{"formula": "gaseous c-C4H6F2", "case": "name: 1,1-difluorocyclobutane", "xc": "binary-encounter-Bethe (BEB) theory on Hartree-Fock orbitals with an ωB97M-V threshold", "remark": "not checked against measurements", "k_ion (Maxwellian electrons, k_BT = 2 eV) [m³/s]": 7.8e-17, "k_ion (Maxwellian electrons, k_BT = 3 eV) [m³/s]": 9e-16, "k_ion (Maxwellian electrons, k_BT = 5 eV) [m³/s]": 7.9e-15, "k_ion (Maxwellian electrons, k_BT = 10 eV) [m³/s]": 5.3e-14}
{"formula": "gaseous TaFCl", "case": "name: chlorofluorotantalum", "xc": "binary-encounter-Bethe (BEB) theory on Hartree-Fock orbitals with an ωB97M-V threshold", "remark": "not checked against measurements; Hartree-Fock's electronic state may differ from DFT's; a ground state's spin is unsure", "k_ion (Maxwellian electrons, k_BT = 2 eV) [m³/s]": 4.1e-16, "k_ion (Maxwellian electrons, k_BT = 3 eV) [m³/s]": 2.7e-15, "k_ion (Maxwellian electrons, k_BT = 5 eV) [m³/s]": 1.5e-14, "k_ion (Maxwellian electrons, k_BT = 10 eV) [m³/s]": 6.8e-14}
{"formula": "gaseous ZnMe(GeH3)", "case": "name: (germyl)(methyl)zinc", "xc": "binary-encounter-Bethe (BEB) theory on Hartree-Fock orbitals with an ωB97M-V threshold", "remark": "not checked against measurements", "k_ion (Maxwellian electrons, k_BT = 2 eV) [m³/s]": 3.9e-16, "k_ion (Maxwellian electrons, k_BT = 3 eV) [m³/s]": 2.9e-15, "k_ion (Maxwellian electrons, k_BT = 5 eV) [m³/s]": 1.8e-14, "k_ion (Maxwellian electrons, k_BT = 10 eV) [m³/s]": 8.4e-14}
{"formula": "gaseous YCl3(CO)", "case": "name: carbonyltrichloroyttrium", "xc": "binary-encounter-Bethe (BEB) theory on Hartree-Fock orbitals with an ωB97M-V threshold", "remark": "not checked against measurements; Hartree-Fock's electronic state may differ from DFT's", "k_ion (Maxwellian electrons, k_BT = 2 eV) [m³/s]": 2.4e-16, "k_ion (Maxwellian electrons, k_BT = 3 eV) [m³/s]": 2.5e-15, "k_ion (Maxwellian electrons, k_BT = 5 eV) [m³/s]": 1.9e-14, "k_ion (Maxwellian electrons, k_BT = 10 eV) [m³/s]": 1e-13}
{"formula": "gaseous TiCl3(OiPr)", "case": "name: trichloro(isopropoxo)titanium", "xc": "binary-encounter-Bethe (BEB) theory on Hartree-Fock orbitals with an ωB97M-V threshold", "remark": "not checked against measurements; Hartree-Fock's electronic state may differ from DFT's", "k_ion (Maxwellian electrons, k_BT = 2 eV) [m³/s]": 2.2e-16, "k_ion (Maxwellian electrons, k_BT = 3 eV) [m³/s]": 2.5e-15, "k_ion (Maxwellian electrons, k_BT = 5 eV) [m³/s]": 2.1e-14, "k_ion (Maxwellian electrons, k_BT = 10 eV) [m³/s]": 1.3e-13}
{"formula": "gaseous CoHCl2", "case": "name: dichlorohydridocobalt", "xc": "binary-encounter-Bethe (BEB) theory on Hartree-Fock orbitals with an ωB97M-V threshold", "remark": "not checked against measurements; Hartree-Fock's electronic state may differ from DFT's", "k_ion (Maxwellian electrons, k_BT = 2 eV) [m³/s]": 1.5e-16, "k_ion (Maxwellian electrons, k_BT = 3 eV) [m³/s]": 1.5e-15, "k_ion (Maxwellian electrons, k_BT = 5 eV) [m³/s]": 1.1e-14, "k_ion (Maxwellian electrons, k_BT = 10 eV) [m³/s]": 6.2e-14}
{"formula": "gaseous GaHI", "case": "name: hydridoiodogallium", "xc": "binary-encounter-Bethe (BEB) theory on Hartree-Fock orbitals with an ωB97M-V threshold", "remark": "not checked against measurements", "k_ion (Maxwellian electrons, k_BT = 2 eV) [m³/s]": 6.1e-16, "k_ion (Maxwellian electrons, k_BT = 3 eV) [m³/s]": 4e-15, "k_ion (Maxwellian electrons, k_BT = 5 eV) [m³/s]": 2.1e-14, "k_ion (Maxwellian electrons, k_BT = 10 eV) [m³/s]": 8.5e-14}
{"formula": "gaseous Ta(NEt)H3", "case": "name: (ethylimido)trihydridotantalum", "xc": "binary-encounter-Bethe (BEB) theory on Hartree-Fock orbitals with an ωB97M-V threshold", "remark": "not checked against measurements; Hartree-Fock's electronic state may differ from DFT's", "k_ion (Maxwellian electrons, k_BT = 2 eV) [m³/s]": 3.7e-16, "k_ion (Maxwellian electrons, k_BT = 3 eV) [m³/s]": 3e-15, "k_ion (Maxwellian electrons, k_BT = 5 eV) [m³/s]": 1.9e-14, "k_ion (Maxwellian electrons, k_BT = 10 eV) [m³/s]": 9.8e-14}
{"formula": "gaseous MnI(CO)5", "case": "name: pentacarbonyliodomanganese", "xc": "binary-encounter-Bethe (BEB) theory on Hartree-Fock orbitals with an ωB97M-V threshold", "remark": "not checked against measurements; its ionization threshold is unsure; Hartree-Fock's electronic state may differ from DFT's", "k_ion (Maxwellian electrons, k_BT = 2 eV) [m³/s]": 9.9e-16, "k_ion (Maxwellian electrons, k_BT = 3 eV) [m³/s]": 5.8e-15, "k_ion (Maxwellian electrons, k_BT = 5 eV) [m³/s]": 3e-14, "k_ion (Maxwellian electrons, k_BT = 10 eV) [m³/s]": 1.4e-13}
{"formula": "gaseous RhClBr2", "case": "name: dibromochlororhodium", "xc": "binary-encounter-Bethe (BEB) theory on Hartree-Fock orbitals with an ωB97M-V threshold", "remark": "not checked against measurements; Hartree-Fock's electronic state may differ from DFT's; a ground state's spin is unsure", "k_ion (Maxwellian electrons, k_BT = 2 eV) [m³/s]": 3.7e-16, "k_ion (Maxwellian electrons, k_BT = 3 eV) [m³/s]": 3.2e-15, "k_ion (Maxwellian electrons, k_BT = 5 eV) [m³/s]": 2.2e-14, "k_ion (Maxwellian electrons, k_BT = 10 eV) [m³/s]": 1.1e-13}
{"formula": "gaseous Cu(acac)(CO)", "case": "name: (acetylacetonato)(carbonyl)copper", "xc": "binary-encounter-Bethe (BEB) theory on Hartree-Fock orbitals with an ωB97M-V threshold", "remark": "not checked against measurements; Hartree-Fock's electronic state may differ from DFT's", "k_ion (Maxwellian electrons, k_BT = 2 eV) [m³/s]": 4.4e-16, "k_ion (Maxwellian electrons, k_BT = 3 eV) [m³/s]": 3e-15, "k_ion (Maxwellian electrons, k_BT = 5 eV) [m³/s]": 1.9e-14, "k_ion (Maxwellian electrons, k_BT = 10 eV) [m³/s]": 1e-13}
{"formula": "gaseous ZnH(SH)", "case": "name: hydrido(sulfanyl)zinc", "xc": "binary-encounter-Bethe (BEB) theory on Hartree-Fock orbitals with an ωB97M-V threshold", "remark": "not checked against measurements", "k_ion (Maxwellian electrons, k_BT = 2 eV) [m³/s]": 2.8e-16, "k_ion (Maxwellian electrons, k_BT = 3 eV) [m³/s]": 2.2e-15, "k_ion (Maxwellian electrons, k_BT = 5 eV) [m³/s]": 1.3e-14, "k_ion (Maxwellian electrons, k_BT = 10 eV) [m³/s]": 5.9e-14}
{"formula": "gaseous RuO2Br", "case": "name: bromodioxoruthenium", "xc": "binary-encounter-Bethe (BEB) theory on Hartree-Fock orbitals with an ωB97M-V threshold", "remark": "not checked against measurements; Hartree-Fock's electronic state may differ from DFT's", "k_ion (Maxwellian electrons, k_BT = 2 eV) [m³/s]": 2e-16, "k_ion (Maxwellian electrons, k_BT = 3 eV) [m³/s]": 1.8e-15, "k_ion (Maxwellian electrons, k_BT = 5 eV) [m³/s]": 1.2e-14, "k_ion (Maxwellian electrons, k_BT = 10 eV) [m³/s]": 6.5e-14}
{"formula": "gaseous AsH2(NHtBu)", "case": "name: (tert-butylamino)arsine", "xc": "binary-encounter-Bethe (BEB) theory on Hartree-Fock orbitals with an ωB97M-V threshold", "remark": "not checked against measurements", "k_ion (Maxwellian electrons, k_BT = 2 eV) [m³/s]": 5.3e-16, "k_ion (Maxwellian electrons, k_BT = 3 eV) [m³/s]": 3.9e-15, "k_ion (Maxwellian electrons, k_BT = 5 eV) [m³/s]": 2.4e-14, "k_ion (Maxwellian electrons, k_BT = 10 eV) [m³/s]": 1.2e-13}
{"formula": "gaseous WO", "case": "name: tungsten monoxide", "xc": "binary-encounter-Bethe (BEB) theory on Hartree-Fock orbitals with an ωB97M-V threshold", "remark": "not checked against measurements; Hartree-Fock's electronic state may differ from DFT's; a ground state's spin is unsure", "k_ion (Maxwellian electrons, k_BT = 2 eV) [m³/s]": 4.9e-16, "k_ion (Maxwellian electrons, k_BT = 3 eV) [m³/s]": 2.8e-15, "k_ion (Maxwellian electrons, k_BT = 5 eV) [m³/s]": 1.4e-14, "k_ion (Maxwellian electrons, k_BT = 10 eV) [m³/s]": 5.6e-14}
{"formula": "gaseous In(O)H", "case": "name: hydridooxoindium", "xc": "binary-encounter-Bethe (BEB) theory on Hartree-Fock orbitals with an ωB97M-V threshold", "remark": "not checked against measurements", "k_ion (Maxwellian electrons, k_BT = 2 eV) [m³/s]": 3.4e-16, "k_ion (Maxwellian electrons, k_BT = 3 eV) [m³/s]": 2.2e-15, "k_ion (Maxwellian electrons, k_BT = 5 eV) [m³/s]": 1.2e-14, "k_ion (Maxwellian electrons, k_BT = 10 eV) [m³/s]": 5.2e-14}
{"formula": "gaseous Fe(CO)3(NMe3)", "case": "name: tricarbonyl(trimethylamine)iron", "xc": "binary-encounter-Bethe (BEB) theory on Hartree-Fock orbitals with an ωB97M-V threshold", "remark": "not checked against measurements; Hartree-Fock's electronic state may differ from DFT's", "k_ion (Maxwellian electrons, k_BT = 2 eV) [m³/s]": 9.7e-16, "k_ion (Maxwellian electrons, k_BT = 3 eV) [m³/s]": 4.8e-15, "k_ion (Maxwellian electrons, k_BT = 5 eV) [m³/s]": 2.4e-14, "k_ion (Maxwellian electrons, k_BT = 10 eV) [m³/s]": 1.2e-13}
{"formula": "gaseous La(OH)3", "case": "name: trihydroxolanthanum", "xc": "binary-encounter-Bethe (BEB) theory on Hartree-Fock orbitals with an ωB97M-V threshold", "remark": "not checked against measurements; Hartree-Fock's electronic state may differ from DFT's", "k_ion (Maxwellian electrons, k_BT = 2 eV) [m³/s]": 1.8e-16, "k_ion (Maxwellian electrons, k_BT = 3 eV) [m³/s]": 1.7e-15, "k_ion (Maxwellian electrons, k_BT = 5 eV) [m³/s]": 1.2e-14, "k_ion (Maxwellian electrons, k_BT = 10 eV) [m³/s]": 6.5e-14}
{"formula": "gaseous Se(SiMe3)", "case": "name: (trimethylsilyl)selenium", "xc": "binary-encounter-Bethe (BEB) theory on Hartree-Fock orbitals with an ωB97M-V threshold", "remark": "not checked against measurements", "k_ion (Maxwellian electrons, k_BT = 2 eV) [m³/s]": 5.2e-16, "k_ion (Maxwellian electrons, k_BT = 3 eV) [m³/s]": 3.9e-15, "k_ion (Maxwellian electrons, k_BT = 5 eV) [m³/s]": 2.4e-14, "k_ion (Maxwellian electrons, k_BT = 10 eV) [m³/s]": 1.2e-13}
{"formula": "gaseous Nb(OEt)", "case": "name: ethoxoniobium", "xc": "binary-encounter-Bethe (BEB) theory on Hartree-Fock orbitals with an ωB97M-V threshold", "remark": "not checked against measurements; Hartree-Fock's electronic state may differ from DFT's", "k_ion (Maxwellian electrons, k_BT = 2 eV) [m³/s]": 1.6e-15, "k_ion (Maxwellian electrons, k_BT = 3 eV) [m³/s]": 7.1e-15, "k_ion (Maxwellian electrons, k_BT = 5 eV) [m³/s]": 2.9e-14, "k_ion (Maxwellian electrons, k_BT = 10 eV) [m³/s]": 1.1e-13}
{"formula": "gaseous Se(NCO)2", "case": "name: bis(isocyanato)selenium", "xc": "binary-encounter-Bethe (BEB) theory on Hartree-Fock orbitals with an ωB97M-V threshold", "remark": "not checked against measurements", "k_ion (Maxwellian electrons, k_BT = 2 eV) [m³/s]": 2.6e-16, "k_ion (Maxwellian electrons, k_BT = 3 eV) [m³/s]": 1.9e-15, "k_ion (Maxwellian electrons, k_BT = 5 eV) [m³/s]": 1.2e-14, "k_ion (Maxwellian electrons, k_BT = 10 eV) [m³/s]": 6.7e-14}
{"formula": "gaseous HfMe(NMe2)2", "case": "name: bis(dimethylamido)(methyl)hafnium", "xc": "binary-encounter-Bethe (BEB) theory on Hartree-Fock orbitals with an ωB97M-V threshold", "remark": "not checked against measurements; Hartree-Fock's electronic state may differ from DFT's", "k_ion (Maxwellian electrons, k_BT = 2 eV) [m³/s]": 1.9e-15, "k_ion (Maxwellian electrons, k_BT = 3 eV) [m³/s]": 8.9e-15, "k_ion (Maxwellian electrons, k_BT = 5 eV) [m³/s]": 4.1e-14, "k_ion (Maxwellian electrons, k_BT = 10 eV) [m³/s]": 1.8e-13}
{"formula": "gaseous GeCl3(NHMe)", "case": "name: trichloro(methylamino)germane", "xc": "binary-encounter-Bethe (BEB) theory on Hartree-Fock orbitals with an ωB97M-V threshold", "remark": "not checked against measurements", "k_ion (Maxwellian electrons, k_BT = 2 eV) [m³/s]": 2.5e-16, "k_ion (Maxwellian electrons, k_BT = 3 eV) [m³/s]": 2.4e-15, "k_ion (Maxwellian electrons, k_BT = 5 eV) [m³/s]": 1.9e-14, "k_ion (Maxwellian electrons, k_BT = 10 eV) [m³/s]": 1.1e-13}
{"formula": "gaseous Ti(OiPr)", "case": "name: isopropoxotitanium", "xc": "binary-encounter-Bethe (BEB) theory on Hartree-Fock orbitals with an ωB97M-V threshold", "remark": "not checked against measurements; Hartree-Fock's electronic state may differ from DFT's; a ground state's spin is unsure", "k_ion (Maxwellian electrons, k_BT = 2 eV) [m³/s]": 1.8e-15, "k_ion (Maxwellian electrons, k_BT = 3 eV) [m³/s]": 7.3e-15, "k_ion (Maxwellian electrons, k_BT = 5 eV) [m³/s]": 2.9e-14, "k_ion (Maxwellian electrons, k_BT = 10 eV) [m³/s]": 1.1e-13}